DFT results

NiPS3 (nickel thiophosphate) (space group C2/m, monoclinic) by BEEF-vdW → volume 20.2 Å³/atom